Computed values

tungsten titanium oxide W2TiO6 (space group #187) by MS1 => computed electronic band gap 0.00 eV
BaMn2Pb2 intermetallic (space group #139) by HSEsol => magnetization M 0.00 Bohr magnetons per atom